| crystal | case | theory | remark | result |
|---|---|---|---|---|
| amorphous ternary oxide containing indium and gallium in a mole ratio of 1 to 5 | 108 O atoms, defect-free, quenched sample 7 | HSE06 on r2SCAN geometries | such values missed their lab check; a learned potential made the glass | average magnitude of the ¹⁷O quadrupole coupling constant C_Q over all O atoms 4.94 MHz; mean absolute ¹⁷O quadrupolar coupling constant C_Q over the 89 sites coordinated by 3 metal atoms 5.36 MHz; mean absolute ¹⁷O quadrupolar coupling constant C_Q over the 19 sites coordinated by 4 metal atoms 2.99 MHz |
| amorphous ternary oxide containing indium and zinc in a mole ratio of 2 to 1 | 96 O atoms, defect-free, quenched sample 4 | HSE06 on r2SCAN geometries | such values missed their lab check; a learned potential made the glass | average magnitude of the ¹⁷O quadrupole coupling constant C_Q over all O atoms 2.91 MHz; mean absolute ¹⁷O quadrupolar coupling constant C_Q over the 24 sites coordinated by 3 metal atoms 4.57 MHz; mean absolute ¹⁷O quadrupolar coupling constant C_Q over the 68 sites coordinated by 4 metal atoms 2.39 MHz; mean absolute ¹⁷O quadrupolar coupling constant C_Q over the 4 sites coordinated by 5 metal atoms 1.87 MHz |
| amorphous phase of InGaZnO₄ (3 K/ps quench) | 96 O atoms, defect-free, quenched sample 6 | HSE06 on r2SCAN geometries | such values missed their lab check; a learned potential made the glass | average magnitude of the ¹⁷O quadrupole coupling constant C_Q over all O atoms 3.79 MHz; mean absolute ¹⁷O quadrupolar coupling constant C_Q over the 47 sites coordinated by 3 metal atoms 4.95 MHz; mean absolute ¹⁷O quadrupolar coupling constant C_Q over the 49 sites coordinated by 4 metal atoms 2.68 MHz |